Task: estimate the rev-vdW-DF2 result for solid W(C11H19N2)2(NtBu)Cl2 (C11H19N2 has SMILES CC(C)(C)c1cc(C(C)(C)C)[n-]n1) (molecular crystal, space group P21/c, 4 formula units per primitive cell, hypothetical packing copied from the Mo analogue, an ordered model of a disordered crystal).
Answer: average W–Cl bond length 2.420 Å, average W–N bond length 2.031 Å, smallest intermolecular C–H separation 2.71 Å, shortest intermolecular hydrogen–hydrogen contact distance 2.15 Å and smallest intermolecular Cl–H separation 2.90 Å